ωB97M-V/SMD//B3LYP-D4 run on O–O-preserving pathway for Ti–N cleavage by H2O2(aq) in a Ti(OH)3-NH2 cluster representing the oxidized surface of titanium nitride, 3 additional explicit water molecules, 1 M etchant, pathway in which the metal first binds the incoming group (remark: this method missed its lab check; includes the metal's uptake of water; the metal may hold too few waters) finished: electronic energy of TS4 (Ti–N bond cleavage) relative to the separated reactants = -73.4 kJ mol⁻¹